Simulation summary

an isolated pair of neutral N and Ar atoms, lowest electronic state found, relative to the separate atoms by scalar-relativistic ωB97M-V (remark: not checked against measurements) => V(r = 0.35 Å) 861.0 eV, V(r = 0.4 Å) 620.5 eV, V(r = 0.45 Å) 464.0 eV, V(r = 0.5 Å) 357.7 eV, V(r = 0.6 Å) 220.0 eV, V(r = 0.7 Å) 129.8 eV
uncharged aqueous species [ZrF3(OH)(H2O)4], dodecahedral, S = 0 by B3LYP-D4/C-PCM with no outer waters => r(O–H) for the most positive H 0.971 angstrom, zero point energy E_ZP 305.5 kJ/mol, number of atoms coordinated to Zr 8
GaN (space group F-43m, No. 216), As_Ga at the ISF on the (111) plane, in the q = 0 charge state by r2SCAN => Bader charge of As at the site nearest the fault plane 1.34 e, nearest-neighbor distance of As on the site nearest the fault plane 1.959 angstrom, Q_Bader(As), far from the fault 1.30 e, shortest interatomic distance to As at a site far from the fault 2.01 angstrom, relaxation volume at a bulk-like site far from the fault plane 7.3 Å^3
H at the Σ5 (310)[001] symmetric tilt grain boundary in fcc Ir, 1.07 solute atoms per nm² by PBEsol (remark: the same calculation in r2SCAN missed its lab check) => most negative segregation energy among the sites, from the most stable site in bulk Ir (negative = attractive) -0.76 eV
gas-phase reaction Al(N(CH3)2)2F → Al(N(CH3)2)2 + F by ωB97M(2)//PBE0-D3(BJ) (remark: not checked against measurements) => reaction enthalpy Δ_rH at T = 298 K 659.6 kJ/mol
a-InGaZnO4 at a low density of 5.53 g/cm³, O atom (neighbours Ga at 1.76 Å (which has 4 O), Ga at 1.79 Å (4 O)), quenched sample no. 5, free of defects by HSE06 ΔSCF on r2SCAN geometries (remark: not checked against measurements; a learned potential made the glass) => O 1s XPS binding energy shift vs. the mean over O atoms in the defect-free film -0.69 eV
RuO4 adsorbed on bare α-quartz SiO2(0001), closed by siloxane bridges, coverage 0.70 per nm², intact by r2SCAN+rVV10 (remark: not checked against measurements) => adsorption energy E_ads (negative = exothermic) -0.35 eV
reaction of NbF5 with HI to form NbF4I and HF in the gas phase by ωB97X-D3(BJ) => d(Nb-F) for the reacting bond of reactant 1 1.87 angstrom, Mayer bond order of the first reactant's reacting niobium–fluorine bond 0.93, first reactant's Hirshfeld charge on niobium 1.16 e, length of the reacting H–I bond in the second reactant 1.61 angstrom, BO_Mayer(H–I) of the reacting bond in reactant 2 0.99
bare Mo(110), reaction CHO2* → H* + CO2 at a full inhibitor layer of HCOOH (bound by HCOOH → CHO2* + ½ H2; 7.2 per nm²), 1.54 nm² cell by transition-state theory on rev-vdW-DF2//r2SCAN+rVV10 (remark: r2SCAN+rVV10 missed its lab check on layers' densities and losses) => Arrhenius desorption energy E_des of the gaseous product, T = 250 °C 1.02 eV, log10 of the first-order rate constant for desorption of the gaseous product in s⁻¹ at 250 °C 7.2
gaseous cyclo[C(CH2CH3)(SiCl3)CHCHCHCH] by PBE0-D3(BJ) => smallest C-H internuclear separation 1.080 angstrom, r_max(C–H) 1.09 angstrom, nearest-neighbor C-C distance 1.350 angstrom, largest C-C bond distance 1.53 angstrom, Si-C internuclear distance 1.89 angstrom, smallest Si-Cl internuclear separation 2.030 angstrom
clean (0001) facet of Ru, RuO4 adsorbed on a full inhibitor layer of thiophene (bound by thiophene → C4H4S*; 2.5 per nm²), 1.57 nm² surface unit cell, gas-phase pressure of 10 Pa by transition-state theory on r2SCAN+rVV10 (remark: not checked against measurements; with estimated vibrations) => log10 of the fractional coverage of physisorbed or chemisorbed intact molecules in equilibrium with the gas at 250 °C, not counting reactions 0.0
bare TiN(100) slab, reaction Ru(EtCp)(dmpd) → Ru(dmpd)* + EtCp* (Ru(EtCp)(dmpd) = (2,4-dimethylpentadienyl)(ethylcyclopentadienyl)ruthenium) at a full inhibitor layer of 3-hexyne (bound by hexyne → C6H9* + ½ H2; 2.8 per nm²), 1.78 nm² surface unit cell, gas-phase pressure of 10 Pa by transition-state theory on r2SCAN+rVV10 (remark: not checked against measurements; a surface atom is drawn up, over an unknown barrier; from a constrained structure, not a true saddle; the final products' energy is unknown; with estimated vibrations) => log10(r_net / s⁻¹) per site at 150 °C, competing reactions neglected -50.9, log10(r_net / s⁻¹) per site at 250 °C, competing reactions neglected -41.4, log10(r_net / s⁻¹) per site at 350 °C, competing reactions neglected -34.9
Si, interstitial oxygen neighboring interstitial hydrogen, charge 0, spin 1/2, about Cs symmetry, nucleus: Si with 4 Si at 2.35 to 2.36 Å, 5.68 Å from the atom with the most spin, mean of 2 alike by HSE06 (remark: this charge is never the stable one; probably depends on the cell's size; the isotropic part lacks core polarization) => ²⁹Si Fermi contact term -35.8 MHz, axial component b of the ²⁹Si hyperfine tensor (A∥ = a + 2b) -1.36 MHz
gaseous SnH2(py)⁻, doublet, anion of: dihydrido(pyridine)tin by ωB97X-D3(BJ) => stockholder (Hirshfeld) charge on Sn -0.08 e, Hirshfeld net atomic charge of each hydrogen atom bonded only to the central tin atom -0.18 e, Hirshfeld charge on the pyridine ligand -0.56 e, Hirshfeld ρ_s(Sn) 0.01, Hirshfeld spin on each terminal H bound directly to the central Sn 0, Hirshfeld spin population on the pyridine ligand 0.98
TiI4···SiH3 pre-reaction complex for gas-phase abstraction leading to TiI3 + SiH3I, spin multiplicity 2 by PBE0-D3(BJ)//ωB97X-D3(BJ) (remark: not checked against measurements) => H(298 K) − ΣH(free reactants, 298 K) -8.8 kJ/mol
gaseous SiCl(NMe2), name: chloro(dimethylamido)silicon by ωB97M-V without VV10//ωB97X-D3(BJ) => μ 2.97 D
hydroxylated m-HfO2(-111) surface (OH coverage: 2.3 nm⁻² terminal, 2.3 nm⁻² bridging), band of the antisymmetric C-H stretch of CH3 bonded to Si (6 modes per cell) at the reacting site after the step O-H* + SiMe3(NMe2) → O-SiMe3* + HNMe2, in-plane cell area of 1.3 nm² by PBEsol (remark: the product may have lower forms) => mean bond length ⟨r⟩ of the stretching bonds 1.105 angstrom
α-Al2O3 (space group R-3c), interstitial Rh, net spin 0 μB at charge +3 and 1 μB at charge +2, in a metastable form at charge +2 by HISS (remark: this method missed its lab check) => (+2/+3) defect level above the top of the valence band 4.19 eV, (+2/+3) defect level below the bottom of the conduction band 5.26 eV
polar orthorhombic (Pca21) Hf0.5Zr0.5O2 with uncompensated vacancies on 6.25% of the O sites, stress-free, one quasi-random Hf16Zr16O60 cell by r2SCAN (remark: not checked against measurements) => ⟨ε^S⟩, static relative permittivity 23.5, average high-frequency dielectric constant ε_∞ 5.72, static relative permittivity ε_r along the long axis a at constant strain 21.0, strain-clamped static dielectric constant ε_bb 25.4, clamped static relative permittivity along the polar axis c 24.2
polar orthorhombic (Pca21) ZrO2 with Fe on 18.8% of the cation sites and compensating vacancies on 4.69% of the O sites, fully relaxed, single Zr26Fe6O61 SQS by r2SCAN+rVV10 (remark: not checked against measurements) => isotropic aggregate bulk modulus, (K_V + K_R)/2 149 GPa, shear modulus (Voigt–Reuss–Hill average) 72 GPa
gaseous 4-MeC6H4NH2, name: 4-methylaniline by PBE0-D3(BJ)//ωB97X-D3(BJ) => IE_v 7.56 eV, AIE 7.21 eV
Rh atom occupying an Ti site in amorphous Ru50Ti50, mean value over the sites sampled by PBEsol on r2SCAN geometries (remark: the same calculation in r2SCAN missed its lab check; a learned potential made the glass; only 1 site gave a value; sites were chosen for an easy hop of the host's atom) => vacancy-mechanism activation energy referenced to Ti self-diffusion, ΔE_m − E_b with E_b positive for attraction 0.13 eV
the gas-phase dissociative electron attachment e⁻ + SnMe3(SMe) → SnMe3⁻ + SMe by B2GP-PLYP-D3(BJ)//ωB97X-D3(BJ) (remark: not checked against measurements) => thermodynamic threshold energy at 0 K 1.53 eV
hexagonal GeO2, interstitial hydrogen, charge 0, spin 1/2, about C1 symmetry, nucleus: H with 1 O at 0.98 Å, part of the defect, 2.82 Å from the atom with the most spin by r2SCAN on HSE06 geometries (remark: this charge is never the stable one) => isotropic ¹H HFCC a_iso 21.7 MHz, axial component b of the ¹H hyperfine tensor (with A∥ = a + 2b) 4.92 MHz, integrated spin magnetization in the atom's Voronoi volume 0.017 electrons